Calculated properties

| Crystal | Symmetry | Theory | Surface energy σ [J/m^2] |
|---|---|---|---|
| trigonal CuRu₂O₆ (10-10) surface | P321, #150 | DFT (r2SCAN) | 1.10 |
| orthorhombic Ho₃GaS₆ (110) surface | Cmc2₁, #36 | DFT (r2SCAN) | 0.64 |